Simulation summary

## rhombohedral ordered Cs0.25K0.75Cl (R-3m), uniaxially strained by -2.4% along [11-20], zero transverse strain
PBE results
calculated direct band gap: 4.980 eV

## zinc-blende AlP (F-43m), -2% biaxial strain in the (110) plane
GW (G₀W₀@PBE) results
calculated direct band gap: 3.986 eV
measured: unstrained AlP (zincblende, F-43m): smallest direct gap 3.63 eV (at zone centre, extrapolated to 0 K)

## cubic AgTaO3 (Pm-3m), (001)-plane biaxial strain: -1%
GW (G₀W₀@PBE) results
calculated direct band gap: 3.695 eV

## HfSn2GeO8 (Pmmm)
PBE0@PBE results
calculated direct band gap: 3.757 eV